Simulation summary

Q: What does ωB97M-V//r2SCAN+rVV10 give for the reaction Ru(C6H6)(chd·H)* + H2 → RuH(C6H6)* + chd·H2 on amorphous SiO2 with 4.1 OH per nm², carrying the product of O-H* + Ru(C6H6)(chd) → O-Ru(C6H6)(chd·H)* (1.45 nm² cell) (remark: not checked against measurements; one patch of a glass that a learned potential made; the precursor's own reaction is doubtful; the reference surface relaxed to a lower form; the slab has a lower form)?
A: The energy of the adsorbed products relative to the separated reactants is 0.26 eV, the reaction energy to the fully separated products, referenced to the separated reactants is 0.83 eV and the energy required to desorb the gaseous product is 0.56 eV.

Q: What does r2SCAN+rVV10//rev-vdW-DF2 give for Mo(CH$_2$CHCH$_2$)$_3$(CH$_2$CHCH)* dissociation into Mo(CH$_2$CHCH$_2$)$_3$* and CH$_2$CHCH* on Mo(110) (remark: this method puts whole depositions too far uphill)?
A: The ΔE$_{rxn}$ (species adsorbed separately) is -0.36 eV.